We ran hybrid DFT (HSE06) on monoclinic In2ZrBr2I4 in C2/m and found that its theoretical Eg (direct) is 2.546 eV.

When C2H8INOGe in P-1 (at 4.5 GPa) is calculated with DFT (LDA), the theoretical Eg (direct) is 3.035 eV.